ωB97M-V/SMD//B3LYP-D4 predicts that the aqueous cleavage of the Si-Ge bond of Si(GeH3)(OH)2-GeH3 (a cluster model of SiGe) by water (helped by ethylenediamine) (3 further explicit waters, etchant at 1 mol/L, associative path) (remark: this method missed its lab check; in ωB97M-V/SMD it lies below a neighboring minimum, so is no barrier from that side) has a ΔG(separated reactants → TS2) for Si–Ge bond cleavage with transfer of hydrogen at 25 °C of 22.7 kJ mol⁻¹.